TiMoN2 in P3m1, neutral missing molybdenum atom (site 1 of 2), 32-atom cell | DFT-PBE | density of states within about 0.4 eV of the Fermi energy 0.476 states/eV per atom
CsCl-type LiHg in Pm-3m | WC | density of states within about 0.4 eV of the Fermi energy 0.317 states/eV per atom
SrCuSb in P63/mmc, neutral antimony on the copper site, 24-atom cell | DFT-r2SCAN | density of states within about 0.4 eV of the Fermi energy 0.154 states/eV per atom
Ag6InSn in P4/mmm, antimony incorporated on the tin sublattice, under +3% of biaxial strain in the (001) plane, 1 in 4 | DFT-PBEsol (remark: doubtful) | density of states within about 0.4 eV of the Fermi energy 0.261 states/eV per atom
TaTi3Si4 in Pmmm | DFT (LDA) | density of states within about 0.4 eV of the Fermi energy 0.585 states/eV per atom
L12 TiZn3 in Pm-3m, neutral Ti-on-Zn antisite, 32-atom cell | DFT-PBEsol (remark: doubtful: the average over energy may be far from the value at the Fermi level itself, and can even change the other way) | density of states within about 0.4 eV of the Fermi energy 0.712 states/eV per atom
Pt in Fm-3m, neutral O interstitial, 27-atom cell | DFT (LDA) | density of states within about 0.4 eV of the Fermi energy 1.382 states/eV per atom
Rb2KVF6 in Fm-3m, O substituting for F, 16.7% O | RPBE | density of states within about 0.4 eV of the Fermi energy 0.040 states/eV per atom | spin polarization near EF 99.79 % | net spin magnetization integrated over the cell 1 μ_B | largest local magnetic moment (spin contribution) 0.707 μ_B
Ta3WMo2 in Amm2, neutral tungsten on the tantalum site (next to 4 Mo, 6 Ta and 4 W), 24-atom cell | r2SCAN+SOC | density of states within about 0.4 eV of the Fermi energy 0.625 states/eV per atom
Nb6PbSi in Pm-3 | DFT-PBE (remark: doubtful: the average over energy may be far from the value at the Fermi level itself, and can even change the other way) | density of states within about 0.4 eV of the Fermi energy 0.987 states/eV per atom
Fe3Ge in Pm-3m, As substituting for Ge, 25% As | DFT-PBE | density of states within about 0.4 eV of the Fermi energy 0.954 states/eV per atom | spin polarization near EF -41.33 % | net spin magnetization integrated over the cell 24.78 μ_B | largest local magnetic moment (spin contribution) 2.100 μ_B
Sr2CuAsO6 in Fm-3m | DFT-PBEsol | density of states within about 0.4 eV of the Fermi energy 0.536 states/eV per atom